DFT results

With r²SCAN+rVV10, we obtain for CaMg2I6 [C2/m] a formation energy of -1.4 eV/atom.
Calculations on Ca3Cu2In3 [C2/m] with r2SCAN yield a formation energy of -0.4 eV/atom.
With r2SCAN, we obtain for Mg3Au4Sn [Im-3m] a formation energy of -0.4 eV/atom.
With r2SCAN, we obtain for ZnGa3Al12 [P4/mmm] a formation energy of 0.1 eV/atom.
Calculations on C8H9N3O [P-1] with r²SCAN+rVV10 yield a formation energy of -0.1 eV/atom.
With r2SCAN, we obtain for Cs2Pt3PaO12 [R-3m] a formation energy of -1.3 eV/atom.
Calculations on RbLiSnO2 [C2/m] with r²SCAN+rVV10 yield a formation energy of -1.7 eV/atom.
Calculations on Rh2S2BrCl [Cm] with r²SCAN+rVV10 yield a formation energy of -0.7 eV/atom.
With r²SCAN+rVV10, we obtain for PtSnTe4 [P2/m] a formation energy of -0.3 eV/atom.
Calculations on Li2TlGaO4 [I-42m] with r2SCAN yield a formation energy of -1.7 eV/atom.
Calculations on K2IrOs3O12 [C2] with r2SCAN yield a formation energy of -1.3 eV/atom.
With r2SCAN, we obtain for Ca2NiZn3Ge4 [P-4m2] a formation energy of -0.4 eV/atom.
With r2SCAN, we obtain for PdSiF6 [R-3] a formation energy of -2.7 eV/atom.
Calculations on TlInGa2I4 [P2/m] with r²SCAN+rVV10 yield a formation energy of -0.4 eV/atom.
Calculations on Cu2ZrGe [Cmcm] with r2SCAN yield a formation energy of -0.4 eV/atom.
With r²SCAN+rVV10, we obtain for Rb2CoFeSe4 [Fddd] a formation energy of -0.8 eV/atom.